Computed values

compound & space group & case & theory & slab thickness between the outermost non-H nuclei [Å] & minimum pair distance r$_{min}$ (H atoms omitted) [Å] \\
\hline
diamond-cubic Ge(110) slab & #227 & 4.0 Å film with H-terminated surfaces & PBEsol & 1.935 & 2.428 \\
ordered Si$_{0.5}$Ge$_{0.5}$(001) slab & #51 & 11.0 Å film with H-terminated surfaces & LDA & 9.501 & 2.351 \\
Ge3 Si2 Sn1(010) slab & #44 & 18.2 Å film with H-terminated surfaces & PBEsol & 16.36 & 2.391 \\
ordered Sn$_{0.5}$Ge$_{0.5}$(10$\bar{1}$0) slab & #164 & 11.1 Å film with H-terminated surfaces & PBEsol & 9.046 & 2.467 \\
diamond (C) & - & (110)-oriented surface, 20.1 Å film with H-terminated surfaces & PBEsol & 18.82 & 1.519 \\
4H-SiC & P63mc & (10-10) surface, 8.0 Å film, hydrogen-capped & PBE & 7.115 & 1.883 \\
ordered Sn$_{0.25}$Ge$_{0.75}$(11$\bar{2}$0) slab & #156 & 6.2 Å film with H-terminated surfaces & PBEsol & 4.265 & 2.445 \\
Si-I(110) slab & - & 9.7 Å film with H-terminated surfaces & PBE & 7.687 & 2.353 \\